Ni₄CaSb₁₂ (#204) / DFT-r2SCAN / formation energy from the elements: -0.2 eV/atom
Pt7ZnGe2 (I4/mmm) / DFT-r2SCAN / formation energy from the elements: -0.4 eV/atom
Li2Be2O3 (C2/c) / DFT-r2SCAN / formation energy from the elements: -2.5 eV/atom
VAsO₄ (#52) / DFT-r2SCAN / formation energy from the elements: -1.9 eV/atom
Ca4Pt (I41/amd) / DFT-r2SCAN / formation energy from the elements: -0.5 eV/atom
CoLa₄Sb₂ (#139) / r²SCAN+rVV10 / formation energy from the elements: -0.9 eV/atom
Y6SbTe2Se3 (C2/m) / r²SCAN+rVV10 / formation energy from the elements: -1.8 eV/atom
ZrU₂Na₂S₆ (#12) / DFT-r2SCAN / formation energy from the elements: -1.8 eV/atom
In₃AuBa₂ (#8) / DFT-r2SCAN / formation energy from the elements: -0.7 eV/atom
Tl3GdP2S8 (P21) / r²SCAN+rVV10 / formation energy from the elements: -0.8 eV/atom
GeHF5 (Cc) / r²SCAN+rVV10 / formation energy from the elements: -2.3 eV/atom
CdAgTl₂Br₅ (#36) / r²SCAN+rVV10 / formation energy from the elements: -0.9 eV/atom
CuRbO (#139) / DFT-r2SCAN / formation energy from the elements: -1.1 eV/atom
Sc₂Ag₃YSe₆ (#12) / DFT-r2SCAN / formation energy from the elements: -1.3 eV/atom
Zn₂Ni₆Zr₃ (#229) / DFT-r2SCAN / formation energy from the elements: -0.4 eV/atom
NpMgBa₂S₅ (#36) / r²SCAN+rVV10 / formation energy from the elements: -2.1 eV/atom